## La4GeSiSe2 in Imma, no. 74
r²SCAN+rVV10 results
interband ε2 (0.5 eV): 23
interband ε2 (0.75 eV): 16
interband ε2 (1 eV): 14
interband ε2 (1.25 eV): 12
interband ε2 (1.5 eV): 12
interband ε2 (2 eV): 7.6

## Pd8SnSi2 in C2/m
r2SCAN results
interband ε2 (3 eV): 10
interband ε2 (5 eV): 5.9

## NbTa3Ca3N8 in R-3m, no. 166
r2SCAN results
interband ε2 (3 eV): 8.1
interband ε2 (5 eV): 4.2

## AlMg3La4 in R-3m, no. 166
r2SCAN results
interband ε2 (3 eV): 11
interband ε2 (5 eV): 3.5

## NiMoP2 in Pnma, no. 62
r2SCAN results
interband ε2 (3 eV): 14
interband ε2 (5 eV): 15

## Ag4Zn2Al3 in C2/m
r2SCAN results
interband ε2 (3 eV): 13
interband ε2 (5 eV): 2.7

## NiSbF in Pmmn, no. 59
r2SCAN results
interband ε2 (3 eV): 12
interband ε2 (5 eV): 4.5

## Ga4Zn in P4/mmm, no. 123
r2SCAN results
interband ε2 (3 eV): 9.6
interband ε2 (5 eV): 2.7

## Bi3Sn3Sr2 in P-62m, no. 189
r²SCAN+rVV10 results
interband ε2 (3 eV): 22
interband ε2 (5 eV): 4.5

## PtIrCo in I4mm, no. 107
r2SCAN results
interband ε2 (3 eV): 14
interband ε2 (5 eV): 6.3

## SrIn6Ga2 in P4/mmm
r2SCAN results
interband ε2 (3 eV): 11
interband ε2 (5 eV): 2.0

## MoHf in Imma, no. 74
r2SCAN results
interband ε2 (3 eV): 24
interband ε2 (5 eV): 13

## Ba2Y2Bi2S in I4/mmm
r²SCAN+rVV10 results
interband ε2 (3 eV): 9.0
interband ε2 (5 eV): 7.2

## Au5PtBa6 in Cmmm, no. 65
r2SCAN results
interband ε2 (3 eV): 6.0
interband ε2 (5 eV): 6.5

## MnPt6In in P4/mmm
r2SCAN results
interband ε2 (0.5 eV): 46
interband ε2 (0.75 eV): 49
interband ε2 (1 eV): 38
interband ε2 (1.25 eV): 30
interband ε2 (1.5 eV): 29
interband ε2 (2 eV): 26

## ZnFe2V in P4/mmm, no. 123
r2SCAN results
interband ε2 (3 eV): 18
interband ε2 (5 eV): 9.1

## Mg2In6Ga in C2/m
r2SCAN results
interband ε2 (0.5 eV): 223
interband ε2 (0.75 eV): 138
interband ε2 (1 eV): 92
interband ε2 (1.25 eV): 63
interband ε2 (1.5 eV): 39
interband ε2 (2 eV): 16

## Zr6PdAs2 in P-62m
r2SCAN results
interband ε2 (3 eV): 13
interband ε2 (5 eV): 11

## Sc2Hf2N3 in C2/m
r2SCAN results
interband ε2 (0.5 eV): 44
interband ε2 (0.75 eV): 31
interband ε2 (1 eV): 21
interband ε2 (1.25 eV): 16
interband ε2 (1.5 eV): 15
interband ε2 (2 eV): 16

## SnPt6Ba2Ge in C2/m, no. 12
r2SCAN results
interband ε2 (3 eV): 11
interband ε2 (5 eV): 5.4

## CaYCu4 in Immm
r2SCAN results
interband ε2 (0.5 eV): 82
interband ε2 (0.75 eV): 42
interband ε2 (1 eV): 28
interband ε2 (1.25 eV): 21
interband ε2 (1.5 eV): 18
interband ε2 (2 eV): 9.4

## Sc2MgAu3 in P-3m1
r2SCAN results
interband ε2 (3 eV): 8.1
interband ε2 (5 eV): 7.7

## GaPd6Sr2Ge in C2/m, no. 12
r2SCAN results
interband ε2 (3 eV): 11
interband ε2 (5 eV): 4.0

## ZrNi2Sb in P6_3/mmc, no. 194
r2SCAN results
interband ε2 (0.5 eV): 11
interband ε2 (0.75 eV): 16
interband ε2 (1 eV): 32
interband ε2 (1.25 eV): 21
interband ε2 (1.5 eV): 20
interband ε2 (2 eV): 18